First-principles data

Formula; Space group; System; Method; Remark; Result
sapphire (Al2O3); -; Y_Al-Va_O pair, spin magnetic moments of 0 and 1 μB in charge states +2 and +1, respectively, metastable in charge state +1; HSE06 + one-dimensional multiphonon theory; "other routes probably dominate; such values missed their lab check badly, and real capture can be far faster"; "direct multiphonon-emission cross section for conduction-band electron capture at 300 K, q = +2 1.7e-23 cm²; direct multiphonon-emission cross section for conduction-band electron capture at 150 K, q = +2 7.6e-24 cm²; direct multiphonon-emission cross section for conduction-band electron capture at 450 K, q = +2 1.1e-22 cm²; electron capture coefficient Cn at 300 K by direct multiphonon capture, initial charge state +2 3.1e-16 cm³/s; local Arrhenius activation energy of the electron-capture cross-section σn at about 300 K, trap charge +2 before capture 0.08 eV"
α-GaN; -; As_N-Va_N pair, μ_tot(q = +2) = 1 μB, μ_tot(q = +1) = 0 μB; HISS + one-dimensional multiphonon theory with HSE06 coupling; "one charge is never the lowest (negative U); from an extrapolated curve; such values missed their lab check badly, and real capture can be far faster"; direct MPE hole capture cross section at 300 K (initial charge +1) 1.1e-16 cm²
zincblende CdTe; -; Tc_Cd, μ_tot(q = +1) = 4 μB, μ_tot(q = 0) = 5 μB; HSE06 + one-dimensional multiphonon theory; "the spin is unsure; from an extrapolated curve; near or past the s-wave limit, so it only shows fast capture; such values missed their lab check badly, and real capture can be far faster"; "direct MPE hole capture cross section at 300 K (initial charge 0) 8e-14 cm²; direct MPE hole capture cross section at 150 K (initial charge 0) 1.4e-13 cm²; direct MPE hole capture cross section at 450 K (initial charge 0) 5.6e-14 cm²; direct multiphonon rate coefficient for hole capture at T = 300 K into the defect with initial charge q = 0 1.1e-06 cm³/s; Ea of the hole-capture cross-section σp(T) around 300 K (initial charge state q = 0) -0.02 eV"
diamond cubic Si; Fd-3m; Pt on Si's site next to interstitial Si, net spin 1 μB at charge +1 and 0 μB at charge 0; HSE06 + one-dimensional multiphonon theory; "it has rearranged away from the named sites; from an extrapolated curve; such values missed their lab check badly, and real capture can be far faster"; "direct MPE hole capture cross section at 300 K (initial charge 0) 2.1e-14 cm²; direct MPE hole capture cross section at 450 K (initial charge 0) 1.6e-14 cm²; direct multiphonon rate coefficient for hole capture at T = 300 K into the defect with initial charge q = 0 3.2e-07 cm³/s; Ea of the hole-capture cross-section σp(T) around 300 K (initial charge state q = 0) -0.02 eV"
w-AlN; -; C_Al, μ_tot(q = +1) = 0 μB, μ_tot(q = 0) = 1 μB; HSE06 + one-dimensional multiphonon theory; "one vibration describes it poorly; from an extrapolated curve; near or past the s-wave limit, so it only shows fast capture; such values missed their lab check badly, and real capture can be far faster"; "direct multiphonon-emission cross section for conduction-band electron capture at 300 K, q = +1 6.7e-14 cm²; direct multiphonon-emission cross section for conduction-band electron capture at 150 K, q = +1 4.9e-14 cm²; direct multiphonon-emission cross section for conduction-band electron capture at 450 K, q = +1 1.1e-13 cm²; electron capture coefficient Cn at 300 K by direct multiphonon capture, initial charge state +1 1.4e-06 cm³/s; local Arrhenius activation energy of the electron-capture cross-section σn at about 300 K, trap charge +1 before capture 0.03 eV"
wurtzite ZnO; -; Re_Zn, μ_tot(q = +4) = 1 μB, μ_tot(q = +3) = 2 μB; HSE06 + one-dimensional multiphonon theory; "an unsure charge correction; the carrier changes its orbital on the way; from an extrapolated curve; other routes probably dominate; such values missed their lab check badly, and real capture can be far faster"; "direct multiphonon-emission cross section for conduction-band electron capture at 300 K, q = +4 9.9e-21 cm²; direct multiphonon-emission cross section for conduction-band electron capture at 150 K, q = +4 4.3e-22 cm²; direct multiphonon-emission cross section for conduction-band electron capture at 450 K, q = +4 1.2e-19 cm²; electron capture coefficient Cn at 300 K by direct multiphonon capture, initial charge state +4 2.3e-13 cm³/s; local Arrhenius activation energy of the electron-capture cross-section σn at about 300 K, trap charge +4 before capture 0.15 eV"
cubic BN; F-43m, no. 216; H_i, spin magnetic moments of 1 and 0 μB in charge states 0 and -1, respectively, metastable in charge state -1; r2SCAN + one-dimensional multiphonon theory with HSE06 coupling; such values missed their lab check badly, and real capture can be far faster; direct multiphonon-emission cross section for conduction-band electron capture at 300 K, q = 0 2e-14 cm²
bixbyite In2O3; Ia-3, no. 206; Ga_In-Va_In pair, In sites with 6 O ligands, mean bond length 2.19 Å, and 6 O ligands, mean bond length 2.19 Å, net spin moment 1 μB when the charge is 0 and 0 μB when it is -1; HSE06 + one-dimensional multiphonon theory; "a lower electronic state was found; such values missed their lab check badly, and real capture can be far faster"; "direct multiphonon-emission cross section for conduction-band electron capture at 300 K, q = 0 2.6e-19 cm²; direct multiphonon-emission cross section for conduction-band electron capture at 150 K, q = 0 4.1e-21 cm²; direct multiphonon-emission cross section for conduction-band electron capture at 450 K, q = 0 1.6e-18 cm²; electron capture coefficient Cn at 300 K by direct multiphonon capture, initial charge state 0 6.5e-12 cm³/s; local Arrhenius activation energy of the electron-capture cross-section σn at about 300 K, trap charge 0 before capture 0.13 eV"
4H-SiC; -; Mg_Si-Mg_Si pair, hexagonal and quasi-cubic Si sites, net spin 2 μB at charge 0 and 3 μB at charge -1, metastable configuration at charge -1; DD-r2SCAN + one-dimensional multiphonon theory with HSE06 coupling; "the spin is unsure; may be a broken-symmetry spin state; from an extrapolated curve; depends on where the coupling is taken; such values missed their lab check badly, and real capture can be far faster"; direct MPE hole capture cross section at 300 K (initial charge -1) 5.8e-15 cm²
monoclinic HfO2; -; H_i-O_i pair, spin magnetic moments of 1 and 0 μB in charge states +2 and +1, respectively, metastable in charge state +1; HISS + one-dimensional multiphonon theory with HSE06 coupling; "the pair isn't bound at some charges; one vibration describes it poorly; one charge is only metastable; the host also self-traps holes; from an extrapolated curve; such values missed their lab check badly, and real capture can be far faster"; direct MPE hole capture cross section at 300 K (initial charge +1) 1.5e-17 cm²
zinc-blende GaAs; F-43m; N on As's site next to interstitial H, net spin 1 μB at charge 0 and 0 μB at charge -1, in a metastable form at charge -1; r2SCAN + one-dimensional multiphonon theory with HSE06 coupling; "one charge would lose its carrier to a band; such values missed their lab check badly, and real capture can be far faster"; direct multiphonon-emission cross section for conduction-band electron capture at 300 K, q = 0 1.8e-17 cm²
α-quartz SiO2; P3221; Ge on Si's site next to a vacancy of O, net spin 1 μB at charge +1 and 0 μB at charge 0, in a metastable form at charge +1; r2SCAN + one-dimensional multiphonon theory with HSE06 coupling; "one charge is never the lowest (negative U); from an extrapolated curve; such values missed their lab check badly, and real capture can be far faster"; direct MPE hole capture cross section at 300 K (initial charge 0) 5.1e-19 cm²
hexagonal La2O3; -; Sn_La, μ_tot(q = 0) = 1 μB, μ_tot(q = -1) = 0 μB; HISS + one-dimensional multiphonon theory with HSE06 coupling; "one charge is never the lowest (negative U); other routes probably dominate; such values missed their lab check badly, and real capture can be far faster"; direct multiphonon-emission cross section for conduction-band electron capture at 300 K, q = 0 8.2e-22 cm²
m-ZrO2; -; Sb_Zr, μ_tot(q = +1) = 0 μB, μ_tot(q = 0) = 1 μB; r2SCAN + one-dimensional multiphonon theory with HSE06 coupling; "one charge is never the lowest (negative U); the host also self-traps holes; such values missed their lab check badly, and real capture can be far faster"; direct MPE hole capture cross section at 300 K (initial charge 0) 1.1e-20 cm²
rutile (TiO2); -; Va_Ti, μ_tot(q = 0) = 2 μB, μ_tot(q = -1) = 1 μB; HSE06 + one-dimensional multiphonon theory; "one charge is never the lowest (negative U); one vibration describes it poorly; depends on the cell's size; from an extrapolated curve; other routes probably dominate; such values missed their lab check badly, and real capture can be far faster"; "direct multiphonon-emission cross section for conduction-band electron capture at 300 K, q = 0 2.2e-18 cm²; direct multiphonon-emission cross section for conduction-band electron capture at 150 K, q = 0 1.7e-18 cm²; direct multiphonon-emission cross section for conduction-band electron capture at 450 K, q = 0 2.4e-18 cm²; electron capture coefficient Cn at 300 K by direct multiphonon capture, initial charge state 0 2.8e-11 cm³/s; local Arrhenius activation energy of the electron-capture cross-section σn at about 300 K, trap charge 0 before capture 0.01 eV"
beta-Si3N4; -; Ta_i, spin magnetic moments of 1 and 0 μB in charge states 0 and -1, respectively, metastable in charge state -1; HISS + one-dimensional multiphonon theory with HSE06 coupling; "one charge is never the lowest (negative U); other routes probably dominate; such values missed their lab check badly, and real capture can be far faster"; direct multiphonon-emission cross section for conduction-band electron capture at 300 K, q = 0 3.1e-19 cm²
rutile SnO2; P4_2/mnm, no. 136; Mn_Sn, μ_tot(q = 0) = 3 μB, μ_tot(q = -1) = 4 μB; DD-r2SCAN + one-dimensional multiphonon theory with HSE06 coupling; "other routes probably dominate; such values missed their lab check badly, and real capture can be far faster"; direct MPE hole capture cross section at 300 K (initial charge -1) 3.8e-24 cm²
zinc-blende SiGe; F-43m; P on Ge's site next to a vacancy of Ge, an ordered alloy, net spin 1 μB at charge 0 and 0 μB at charge -1; DD-r2SCAN + one-dimensional multiphonon theory with HSE06 coupling; "the same atoms are lower as another defect; it has rearranged away from the named sites; a lower electronic state was found; one vibration describes it poorly; from an extrapolated curve; other routes probably dominate; such values missed their lab check badly, and real capture can be far faster"; direct MPE hole capture cross section at 300 K (initial charge -1) 1.4e-16 cm²
MgO; Fm-3m; Ga on Mg's site, net spin 1 μB at charge 0 and 0 μB at charge -1; r2SCAN + one-dimensional multiphonon theory with HSE06 coupling; "one charge is never the lowest (negative U); near or past the s-wave limit, so it only shows fast capture; such values missed their lab check badly, and real capture can be far faster"; direct multiphonon-emission cross section for conduction-band electron capture at 300 K, q = 0 1.3e-13 cm²
diamond-cubic Ge; Fd-3m; Ga on Ge's site next to S on Ge's site, net spin 1 μB at charge 0 and 0 μB at charge -1; HSE06 + one-dimensional multiphonon theory; "it has rearranged away from the named sites; one vibration describes it poorly; such values missed their lab check badly, and real capture can be far faster"; "direct multiphonon-emission cross section for conduction-band electron capture at 300 K, q = 0 2.5e-15 cm²; direct multiphonon-emission cross section for conduction-band electron capture at 150 K, q = 0 4.1e-16 cm²; direct multiphonon-emission cross section for conduction-band electron capture at 450 K, q = 0 4e-15 cm²; electron capture coefficient Cn at 300 K by direct multiphonon capture, initial charge state 0 6.4e-08 cm³/s; local Arrhenius activation energy of the electron-capture cross-section σn at about 300 K, trap charge 0 before capture 0.04 eV"
cubic Y2O3; Ia-3; Ge on Y's site, on the Y site with 6 O neighbours at a mean 2.28 Å, net spin 0 μB at charge +1 and 1 μB at charge 0; DD-r2SCAN + one-dimensional multiphonon theory with HSE06 coupling; "one charge is never the lowest (negative U); the carrier changes its orbital on the way; one vibration describes it poorly; from an extrapolated curve; near or past the s-wave limit, so it only shows fast capture; such values missed their lab check badly, and real capture can be far faster"; direct multiphonon-emission cross section for conduction-band electron capture at 300 K, q = +1 4.7e-13 cm²
HfZrO4; Pc; C on O's site, on the O site with 2 Hf + 2 Zr neighbours at a mean 2.19 Å, net spin 0 μB at charge +2 and 1 μB at charge +1, in a metastable form at charge +2; HISS + one-dimensional multiphonon theory with HSE06 coupling; "one charge is never the lowest (negative U); the host also self-traps holes; such values missed their lab check badly, and real capture can be far faster"; direct MPE hole capture cross section at 300 K (initial charge +1) 1.4e-23 cm²
tetragonal ZrSiO4; I4_1/amd, no. 141; P_Si, spin magnetic moments of 1 and 0 μB in charge states 0 and -1, respectively, metastable in charge state 0; HISS + one-dimensional multiphonon theory with HSE06 coupling; "one charge is never the lowest (negative U); it has rearranged away from the named sites; a lower electronic state was found; one vibration describes it poorly; near or past the s-wave limit, so it only shows fast capture; such values missed their lab check badly, and real capture can be far faster"; direct multiphonon-emission cross section for conduction-band electron capture at 300 K, q = 0 2.1e-14 cm²
cubic GaP; -; Ag_Ga, μ_tot(q = 0) = 2 μB, μ_tot(q = -1) = 1 μB; HSE06 + one-dimensional multiphonon theory; "the spin is unsure; from an extrapolated curve; other routes probably dominate; such values missed their lab check badly, and real capture can be far faster"; "direct MPE hole capture cross section at 300 K (initial charge -1) 4.4e-16 cm²; direct MPE hole capture cross section at 150 K (initial charge -1) 7.7e-17 cm²; direct MPE hole capture cross section at 450 K (initial charge -1) 1.5e-15 cm²; direct multiphonon rate coefficient for hole capture at T = 300 K into the defect with initial charge q = -1 6.3e-09 cm³/s; Ea of the hole-capture cross-section σp(T) around 300 K (initial charge state q = -1) 0.08 eV"